Within r2SCAN+rVV10, C<sub>10</sub>H<sub>18</sub>F<sub>6</sub>N<sub>4</sub>Si (No. 14) is found to have a nearest-neighbour H–C distance of 1.08 angstrom, a nearest-neighbour N–C distance of 1.33 angstrom and a nearest-neighbour Si–F distance of 1.69 angstrom.

CsFeInH6 (P312) was studied in DFT (r2SCAN), where its electric field gradient (EFG) V<sub>zz</sub> at indium nuclei equals 25.7 ×10²¹ V/m², its asymmetry parameter of the electric field gradient at In equals 0.00, its magnitude of the In quadrupole coupling constant equals 480 MHz, its maximum indium nuclear quadrupole resonance (NQR) frequency equals 79.9 MHz, its electric field gradient (EFG) V<sub>zz</sub> at hydrogen nuclei equals 1.04 ×10²¹ V/m² and its asymmetry parameter of the electric field gradient at H equals 0.38.